Relaxed structures from a DFT study of cyclo[CH2CH2CH2CH2CH] adsorbed on Al/Cu-terminated η2-CuAl(001) (axes b < c < a)

They can include metastable forms and reference structures, such as a clean host or a free molecule. Learned potentials proposed many of the starting structures, and made any amorphous part.

A slab (Al60C5Cu55H9), relaxed in rev-vdW-DF2 with the first 80 atoms held:
129
Lattice="11.861 0 0 -5.7262 10.3872 0 0 0 30" pbc="T T F"
Al 3.222 1.439 6
Cu 5.719 1.651 6.026
Al -0.295 3.516 6
Cu 2.202 3.728 6.026
Al 8.048 5.594 6
Cu -1.315 5.806 6.026
Al 4.531 7.671 6
Cu 7.028 7.883 6.026
Al 1.013 9.749 6
Cu 3.511 9.961 6.026
Al 8.217 1.863 6.053
Al 4.699 3.94 6.053
Al 1.182 6.018 6.053
Al -2.335 8.095 6.053
Al 6.008 10.173 6.053
Cu 1.074 1.818 7.314
Cu 9.417 3.895 7.314
Cu 5.9 5.973 7.314
Cu 2.382 8.05 7.314
Cu -1.135 10.128 7.314
Cu 10.333 1.429 7.399
Cu 6.815 3.507 7.399
Cu 3.298 5.584 7.399
Cu -0.219 7.662 7.399
Cu -3.737 9.739 7.399
Al 5.745 1.694 8.638
Al 2.228 3.772 8.638
Al -1.29 5.849 8.638
Al 7.054 7.926 8.638
Al 3.536 10.004 8.638
Al 2.954 0.985 8.86
Al -0.563 3.063 8.86
Al 7.78 5.14 8.86
Al 4.263 7.217 8.86
Al 0.745 9.295 8.86
Al 0.163 0.276 9.083
Al 8.507 2.353 9.083
Al 4.989 4.431 9.083
Al 1.472 6.508 9.083
Al -2.046 8.586 9.083
Cu 7.436 0.541 10.321
Cu 3.919 2.618 10.321
Cu 0.401 4.696 10.321
Cu -3.116 6.773 10.321
Cu 5.227 8.851 10.321
Cu 4.834 0.152 10.406
Cu 1.317 2.229 10.406
Cu -2.201 4.307 10.406
Cu 6.143 6.384 10.406
Cu 2.625 8.462 10.406
Al 9.552 0.107 11.668
Cu 0.189 0.319 11.694
Al 2.686 0.531 11.72
Al 6.035 2.185 11.668
Cu 8.532 2.397 11.694
Al -0.832 2.608 11.72
Al 2.517 4.262 11.668
Cu 5.015 4.474 11.694
Al 7.512 4.686 11.72
Al -1 6.34 11.668
Cu 1.497 6.551 11.694
Al 3.995 6.763 11.72
Al -4.518 8.417 11.668
Cu -2.02 8.629 11.694
Al 0.477 8.841 11.72
Cu 7.404 0.486 12.982
Cu 3.886 2.564 12.982
Cu 0.369 4.641 12.982
Cu -3.148 6.718 12.982
Cu 5.195 8.796 12.982
Cu 4.802 0.097 13.067
Cu 1.284 2.175 13.067
Cu -2.233 4.252 13.067
Cu 6.111 6.33 13.067
Cu 2.593 8.407 13.067
Al 0.214 0.362 14.305
Al 8.557 2.44 14.305
Al 5.04 4.517 14.305
Al 1.523 6.595 14.305
Al -1.995 8.672 14.305
Al 5.781 1.764 14.534
Al -1.247 5.92 14.529
Al 7.094 7.995 14.533
Al 3.574 10.071 14.537
Al 2.24 3.787 14.61
Al 3.01 1.006 14.733
Al -0.57 3.119 14.732
Al 7.809 5.195 14.758
Al 4.296 7.273 14.751
Al 0.778 9.346 14.754
Cu 3.22 5.46 16.044
Cu 10.258 1.293 16.073
Cu 6.739 3.376 16.068
Cu -0.297 7.533 16.067
Cu -3.819 9.607 16.068
Cu 7.693 0.987 16.18
Cu 4.162 3.076 16.173
Cu 0.679 5.126 16.156
Cu -2.852 7.216 16.176
Cu 5.496 9.31 16.194
Al 0.636 1.069 17.099
Al 8.943 3.082 17.112
Al 5.414 5.157 17.108
Al 1.891 7.217 17.14
Al -1.621 9.319 17.114
Cu 3.055 1.166 17.22
Cu -0.455 3.239 17.217
Al 5.511 1.34 17.321
Cu 7.883 5.304 17.266
Al -1.488 5.48 17.308
Cu 4.36 7.383 17.254
Al 6.832 7.549 17.308
Cu 0.836 9.462 17.261
Al 3.305 9.622 17.309
Al 2.086 3.536 17.636
H 1.534 6.099 19.133
C 2.397 4.091 19.561
H 3.497 4.153 19.651
H -0.211 3.126 19.755
C 1.722 5.407 19.991
H -0.487 5.446 20.133
H 1.922 2.007 20.188
C 1.806 3.05 20.532
C 0.34 3.475 20.653
C 0.381 5.015 20.664
H 2.361 5.983 20.681
H -0.171 3.05 21.529
H 2.299 3.118 21.52
H 0.341 5.403 21.693

A slab (Al60C5Cu55H9), relaxed in rev-vdW-DF2 with the first 80 atoms held:
129
Lattice="11.861 0 0 -5.7262 10.3872 0 0 0 30" pbc="T T F"
Al 3.222 1.439 6
Cu 5.719 1.651 6.026
Al -0.295 3.516 6
Cu 2.202 3.728 6.026
Al 8.048 5.594 6
Cu -1.315 5.806 6.026
Al 4.531 7.671 6
Cu 7.028 7.883 6.026
Al 1.013 9.749 6
Cu 3.511 9.961 6.026
Al 8.217 1.863 6.053
Al 4.699 3.94 6.053
Al 1.182 6.018 6.053
Al -2.335 8.095 6.053
Al 6.008 10.173 6.053
Cu 1.074 1.818 7.314
Cu 9.417 3.895 7.314
Cu 5.9 5.973 7.314
Cu 2.382 8.05 7.314
Cu -1.135 10.128 7.314
Cu 10.333 1.429 7.399
Cu 6.815 3.507 7.399
Cu 3.298 5.584 7.399
Cu -0.219 7.662 7.399
Cu -3.737 9.739 7.399
Al 5.745 1.694 8.638
Al 2.228 3.772 8.638
Al -1.29 5.849 8.638
Al 7.054 7.926 8.638
Al 3.536 10.004 8.638
Al 2.954 0.985 8.86
Al -0.563 3.063 8.86
Al 7.78 5.14 8.86
Al 4.263 7.217 8.86
Al 0.745 9.295 8.86
Al 0.163 0.276 9.083
Al 8.507 2.353 9.083
Al 4.989 4.431 9.083
Al 1.472 6.508 9.083
Al -2.046 8.586 9.083
Cu 7.436 0.541 10.321
Cu 3.919 2.618 10.321
Cu 0.401 4.696 10.321
Cu -3.116 6.773 10.321
Cu 5.227 8.851 10.321
Cu 4.834 0.152 10.406
Cu 1.317 2.229 10.406
Cu -2.201 4.307 10.406
Cu 6.143 6.384 10.406
Cu 2.625 8.462 10.406
Al 9.552 0.107 11.668
Cu 0.189 0.319 11.694
Al 2.686 0.531 11.72
Al 6.035 2.185 11.668
Cu 8.532 2.397 11.694
Al -0.832 2.608 11.72
Al 2.517 4.262 11.668
Cu 5.015 4.474 11.694
Al 7.512 4.686 11.72
Al -1 6.34 11.668
Cu 1.497 6.551 11.694
Al 3.995 6.763 11.72
Al -4.518 8.417 11.668
Cu -2.02 8.629 11.694
Al 0.477 8.841 11.72
Cu 7.404 0.486 12.982
Cu 3.886 2.564 12.982
Cu 0.369 4.641 12.982
Cu -3.148 6.718 12.982
Cu 5.195 8.796 12.982
Cu 4.802 0.097 13.067
Cu 1.284 2.175 13.067
Cu -2.233 4.252 13.067
Cu 6.111 6.33 13.067
Cu 2.593 8.407 13.067
Al 0.214 0.362 14.305
Al 8.557 2.44 14.305
Al 5.04 4.517 14.305
Al 1.523 6.595 14.305
Al -1.995 8.672 14.305
Al 5.784 1.76 14.538
Al 2.265 3.842 14.531
Al 7.097 7.995 14.529
Al 3.575 10.071 14.537
Al -1.281 5.864 14.61
Al -0.508 3.083 14.735
Al 7.771 5.198 14.733
Al 0.778 9.35 14.75
Al 2.987 1.037 14.755
Al 4.293 7.271 14.755
Cu -0.296 7.534 16.048
Cu 10.247 1.3 16.073
Cu 6.742 3.37 16.072
Cu 3.222 5.452 16.066
Cu -3.817 9.609 16.067
Cu 7.706 1.001 16.197
Cu 4.176 3.064 16.177
Cu 0.64 5.148 16.16
Cu -2.838 7.201 16.155
Cu 5.492 9.293 16.178
Al 0.588 1.013 17.111
Al 8.977 3.153 17.111
Al 5.427 5.158 17.112
Al 1.892 7.221 17.124
Al -1.628 9.298 17.129
Cu -0.462 3.247 17.224
Cu 7.89 5.318 17.22
Cu 3.044 1.153 17.262
Al 5.514 1.313 17.31
Al 1.994 3.418 17.313
Cu 4.364 7.378 17.261
Al 6.854 7.55 17.308
Cu 0.84 9.46 17.253
Al 3.311 9.618 17.308
Al -1.43 5.613 17.652
H 1.075 6.44 19.131
H -1.915 8.228 19.183
C -1.111 6.208 19.558
H 0.635 8.618 19.933
C 0.358 6.459 19.989
C -1.88 7.464 20.003
H -1.505 5.348 20.132
H -2.933 7.261 20.253
H 0.719 5.66 20.657
C 0.383 7.838 20.678
C -1.058 8.055 21.153
H -1.291 9.111 21.359
H 1.131 7.904 21.481
H -1.249 7.481 22.076

A slab (Al60C5Cu55H9), relaxed in rev-vdW-DF2 with the first 80 atoms held:
129
Lattice="11.861 0 0 -5.7262 10.3872 0 0 0 30" pbc="T T F"
Al 3.222 1.439 6
Cu 5.719 1.651 6.026
Al -0.295 3.516 6
Cu 2.202 3.728 6.026
Al 8.048 5.594 6
Cu -1.315 5.806 6.026
Al 4.531 7.671 6
Cu 7.028 7.883 6.026
Al 1.013 9.749 6
Cu 3.511 9.961 6.026
Al 8.217 1.863 6.053
Al 4.699 3.94 6.053
Al 1.182 6.018 6.053
Al -2.335 8.095 6.053
Al 6.008 10.173 6.053
Cu 1.074 1.818 7.314
Cu 9.417 3.895 7.314
Cu 5.9 5.973 7.314
Cu 2.382 8.05 7.314
Cu -1.135 10.128 7.314
Cu 10.333 1.429 7.399
Cu 6.815 3.507 7.399
Cu 3.298 5.584 7.399
Cu -0.219 7.662 7.399
Cu -3.737 9.739 7.399
Al 5.745 1.694 8.638
Al 2.228 3.772 8.638
Al -1.29 5.849 8.638
Al 7.054 7.926 8.638
Al 3.536 10.004 8.638
Al 2.954 0.985 8.86
Al -0.563 3.063 8.86
Al 7.78 5.14 8.86
Al 4.263 7.217 8.86
Al 0.745 9.295 8.86
Al 0.163 0.276 9.083
Al 8.507 2.353 9.083
Al 4.989 4.431 9.083
Al 1.472 6.508 9.083
Al -2.046 8.586 9.083
Cu 7.436 0.541 10.321
Cu 3.919 2.618 10.321
Cu 0.401 4.696 10.321
Cu -3.116 6.773 10.321
Cu 5.227 8.851 10.321
Cu 4.834 0.152 10.406
Cu 1.317 2.229 10.406
Cu -2.201 4.307 10.406
Cu 6.143 6.384 10.406
Cu 2.625 8.462 10.406
Al 9.552 0.107 11.668
Cu 0.189 0.319 11.694
Al 2.686 0.531 11.72
Al 6.035 2.185 11.668
Cu 8.532 2.397 11.694
Al -0.832 2.608 11.72
Al 2.517 4.262 11.668
Cu 5.015 4.474 11.694
Al 7.512 4.686 11.72
Al -1 6.34 11.668
Cu 1.497 6.551 11.694
Al 3.995 6.763 11.72
Al -4.518 8.417 11.668
Cu -2.02 8.629 11.694
Al 0.477 8.841 11.72
Cu 7.404 0.486 12.982
Cu 3.886 2.564 12.982
Cu 0.369 4.641 12.982
Cu -3.148 6.718 12.982
Cu 5.195 8.796 12.982
Cu 4.802 0.097 13.067
Cu 1.284 2.175 13.067
Cu -2.233 4.252 13.067
Cu 6.111 6.33 13.067
Cu 2.593 8.407 13.067
Al 0.214 0.362 14.305
Al 8.557 2.44 14.305
Al 5.04 4.517 14.305
Al 1.523 6.595 14.305
Al -1.995 8.672 14.305
Al 5.784 1.761 14.537
Al 2.267 3.838 14.538
Al -1.252 5.919 14.53
Al 3.58 10.072 14.529
Al 7.063 7.942 14.61
Al 7.835 5.161 14.735
Al 4.254 7.275 14.734
Al 2.987 1.04 14.75
Al -0.531 3.115 14.755
Al 0.776 9.348 14.755
Cu -3.813 9.611 16.049
Cu 10.254 1.298 16.068
Cu 6.731 3.377 16.073
Cu 3.225 5.447 16.072
Cu -0.295 7.529 16.066
Cu 7.701 0.983 16.177
Cu 4.19 3.078 16.197
Cu 0.66 5.141 16.178
Cu -2.877 7.225 16.158
Cu 5.507 9.278 16.157
Al 0.582 0.987 17.131
Al 8.932 3.09 17.111
Al 5.461 5.23 17.111
Al 1.911 7.235 17.112
Al -1.624 9.298 17.125
Cu 7.883 5.324 17.223
Cu 4.374 7.395 17.221
Cu 3.05 1.149 17.253
Al 5.521 1.308 17.308
Cu -0.472 3.23 17.262
Al 1.998 3.39 17.31
Al -1.523 5.495 17.313
Cu 0.848 9.455 17.262
Al 3.338 9.627 17.308
Al 6.915 7.689 17.651
H -2.434 8.498 19.133
H -5.398 10.308 19.194
C 7.239 8.276 19.558
H 2.876 0.281 19.963
C -3.15 8.511 19.992
C 6.483 9.538 20.009
H 6.838 7.418 20.129
H 5.427 9.345 20.252
H -2.795 7.702 20.649
C -3.114 9.882 20.697
C -4.555 10.109 21.168
H 0.948 0.778 21.383
H -2.37 9.93 21.505
H -4.756 9.528 22.084

A slab (Al60C5Cu55H9), relaxed in rev-vdW-DF2 with the first 80 atoms held:
129
Lattice="11.861 0 0 -5.7262 10.3872 0 0 0 30" pbc="T T F"
Al 3.222 1.439 6
Cu 5.719 1.651 6.026
Al -0.295 3.516 6
Cu 2.202 3.728 6.026
Al 8.048 5.594 6
Cu -1.315 5.806 6.026
Al 4.531 7.671 6
Cu 7.028 7.883 6.026
Al 1.013 9.749 6
Cu 3.511 9.961 6.026
Al 8.217 1.863 6.053
Al 4.699 3.94 6.053
Al 1.182 6.018 6.053
Al -2.335 8.095 6.053
Al 6.008 10.173 6.053
Cu 1.074 1.818 7.314
Cu 9.417 3.895 7.314
Cu 5.9 5.973 7.314
Cu 2.382 8.05 7.314
Cu -1.135 10.128 7.314
Cu 10.333 1.429 7.399
Cu 6.815 3.507 7.399
Cu 3.298 5.584 7.399
Cu -0.219 7.662 7.399
Cu -3.737 9.739 7.399
Al 5.745 1.694 8.638
Al 2.228 3.772 8.638
Al -1.29 5.849 8.638
Al 7.054 7.926 8.638
Al 3.536 10.004 8.638
Al 2.954 0.985 8.86
Al -0.563 3.063 8.86
Al 7.78 5.14 8.86
Al 4.263 7.217 8.86
Al 0.745 9.295 8.86
Al 0.163 0.276 9.083
Al 8.507 2.353 9.083
Al 4.989 4.431 9.083
Al 1.472 6.508 9.083
Al -2.046 8.586 9.083
Cu 7.436 0.541 10.321
Cu 3.919 2.618 10.321
Cu 0.401 4.696 10.321
Cu -3.116 6.773 10.321
Cu 5.227 8.851 10.321
Cu 4.834 0.152 10.406
Cu 1.317 2.229 10.406
Cu -2.201 4.307 10.406
Cu 6.143 6.384 10.406
Cu 2.625 8.462 10.406
Al 9.552 0.107 11.668
Cu 0.189 0.319 11.694
Al 2.686 0.531 11.72
Al 6.035 2.185 11.668
Cu 8.532 2.397 11.694
Al -0.832 2.608 11.72
Al 2.517 4.262 11.668
Cu 5.015 4.474 11.694
Al 7.512 4.686 11.72
Al -1 6.34 11.668
Cu 1.497 6.551 11.694
Al 3.995 6.763 11.72
Al -4.518 8.417 11.668
Cu -2.02 8.629 11.694
Al 0.477 8.841 11.72
Cu 7.404 0.486 12.982
Cu 3.886 2.564 12.982
Cu 0.369 4.641 12.982
Cu -3.148 6.718 12.982
Cu 5.195 8.796 12.982
Cu 4.802 0.097 13.067
Cu 1.284 2.175 13.067
Cu -2.233 4.252 13.067
Cu 6.111 6.33 13.067
Cu 2.593 8.407 13.067
Al 0.214 0.362 14.305
Al 8.557 2.44 14.305
Al 5.04 4.517 14.305
Al 1.523 6.595 14.305
Al -1.995 8.672 14.305
Al 5.785 1.76 14.538
Al 2.268 3.84 14.533
Al -1.249 5.92 14.53
Al 3.58 10.07 14.534
Al 7.061 7.946 14.609
Al 7.833 5.162 14.733
Al 4.254 7.276 14.733
Al 2.986 1.041 14.751
Al -0.529 3.115 14.758
Al 0.775 9.348 14.754
Cu -3.808 9.611 16.044
Cu 10.254 1.299 16.069
Cu 6.732 3.376 16.073
Cu 3.222 5.448 16.068
Cu -0.296 7.532 16.067
Cu 7.702 0.982 16.18
Cu 4.191 3.075 16.194
Cu 0.661 5.142 16.177
Cu -2.875 7.223 16.154
Cu 5.509 9.285 16.172
Al 0.594 0.999 17.108
Al 8.934 3.089 17.112
Al 5.455 5.228 17.101
Al 1.908 7.235 17.114
Al -1.629 9.294 17.142
Cu 7.882 5.321 17.221
Cu 4.371 7.394 17.219
Cu 3.052 1.15 17.254
Al 5.521 1.307 17.31
Cu -0.47 3.233 17.265
Al 2.004 3.396 17.308
Al -1.518 5.498 17.31
Cu 0.847 9.455 17.261
Al 3.338 9.628 17.321
Al 6.912 7.689 17.637
H -2.44 8.395 19.109
C 7.247 8.245 19.558
H -5.089 9.239 19.639
H 7.686 5.512 19.785
C -3.134 8.29 19.981
H 5.651 6.823 20.187
H -2.013 6.398 20.261
C 6.615 7.234 20.536
H -2.917 9.161 20.621
C 7.699 6.163 20.683
C -2.844 6.958 20.723
H 6.424 7.71 21.517
H 7.56 5.512 21.558
H -2.546 7.162 21.763

A slab (Al60C5Cu55H9), relaxed in rev-vdW-DF2 with the first 80 atoms held:
129
Lattice="11.861 0 0 -5.7262 10.3872 0 0 0 30" pbc="T T F"
Al 3.222 1.439 6
Cu 5.719 1.651 6.026
Al -0.295 3.516 6
Cu 2.202 3.728 6.026
Al 8.048 5.594 6
Cu -1.315 5.806 6.026
Al 4.531 7.671 6
Cu 7.028 7.883 6.026
Al 1.013 9.749 6
Cu 3.511 9.961 6.026
Al 8.217 1.863 6.053
Al 4.699 3.94 6.053
Al 1.182 6.018 6.053
Al -2.335 8.095 6.053
Al 6.008 10.173 6.053
Cu 1.074 1.818 7.314
Cu 9.417 3.895 7.314
Cu 5.9 5.973 7.314
Cu 2.382 8.05 7.314
Cu -1.135 10.128 7.314
Cu 10.333 1.429 7.399
Cu 6.815 3.507 7.399
Cu 3.298 5.584 7.399
Cu -0.219 7.662 7.399
Cu -3.737 9.739 7.399
Al 5.745 1.694 8.638
Al 2.228 3.772 8.638
Al -1.29 5.849 8.638
Al 7.054 7.926 8.638
Al 3.536 10.004 8.638
Al 2.954 0.985 8.86
Al -0.563 3.063 8.86
Al 7.78 5.14 8.86
Al 4.263 7.217 8.86
Al 0.745 9.295 8.86
Al 0.163 0.276 9.083
Al 8.507 2.353 9.083
Al 4.989 4.431 9.083
Al 1.472 6.508 9.083
Al -2.046 8.586 9.083
Cu 7.436 0.541 10.321
Cu 3.919 2.618 10.321
Cu 0.401 4.696 10.321
Cu -3.116 6.773 10.321
Cu 5.227 8.851 10.321
Cu 4.834 0.152 10.406
Cu 1.317 2.229 10.406
Cu -2.201 4.307 10.406
Cu 6.143 6.384 10.406
Cu 2.625 8.462 10.406
Al 9.552 0.107 11.668
Cu 0.189 0.319 11.694
Al 2.686 0.531 11.72
Al 6.035 2.185 11.668
Cu 8.532 2.397 11.694
Al -0.832 2.608 11.72
Al 2.517 4.262 11.668
Cu 5.015 4.474 11.694
Al 7.512 4.686 11.72
Al -1 6.34 11.668
Cu 1.497 6.551 11.694
Al 3.995 6.763 11.72
Al -4.518 8.417 11.668
Cu -2.02 8.629 11.694
Al 0.477 8.841 11.72
Cu 7.404 0.486 12.982
Cu 3.886 2.564 12.982
Cu 0.369 4.641 12.982
Cu -3.148 6.718 12.982
Cu 5.195 8.796 12.982
Cu 4.802 0.097 13.067
Cu 1.284 2.175 13.067
Cu -2.233 4.252 13.067
Cu 6.111 6.33 13.067
Cu 2.593 8.407 13.067
Al 0.214 0.362 14.305
Al 8.557 2.44 14.305
Al 5.04 4.517 14.305
Al 1.523 6.595 14.305
Al -1.995 8.672 14.305
Al 5.78 1.767 14.532
Al -1.243 5.915 14.533
Al 7.093 7.992 14.536
Al 3.575 10.071 14.534
Al 2.239 3.787 14.615
Al 3.01 1.007 14.733
Al -0.57 3.119 14.728
Al 4.291 7.271 14.746
Al 7.812 5.194 14.755
Al 0.779 9.348 14.755
Cu 10.257 1.293 16.07
Cu 6.739 3.376 16.066
Cu 3.222 5.458 16.056
Cu -0.295 7.532 16.066
Cu -3.818 9.607 16.068
Cu 7.693 0.987 16.175
Cu 4.16 3.08 16.183
Cu 0.688 5.127 16.174
Cu -2.847 7.215 16.176
Cu 5.501 9.314 16.191
Al 0.636 1.075 17.1
Al 8.941 3.082 17.113
Al 5.42 5.158 17.109
Al 1.895 7.222 17.134
Al -1.618 9.32 17.112
Cu 3.056 1.165 17.218
Cu -0.462 3.24 17.206
Cu 4.365 7.391 17.243
Al 5.513 1.338 17.314
Cu 7.888 5.304 17.262
Al -1.484 5.478 17.317
Al 6.836 7.549 17.31
Cu 0.838 9.462 17.263
Al 3.307 9.626 17.306
Al 2.084 3.528 17.665
H 1.821 6.11 19.209
H 4.889 4.439 19.256
C 2.166 3.958 19.648
H 4.054 6.606 19.817
H 3.745 2.416 19.96
H 1.233 3.474 19.99
C 2.177 5.449 20.037
C 4.432 4.486 20.273
C 3.389 3.373 20.378
C 3.636 5.791 20.436
H 1.483 5.656 20.868
H 5.269 4.388 20.98
H 3.155 3.191 21.445
H 3.677 6.136 21.48
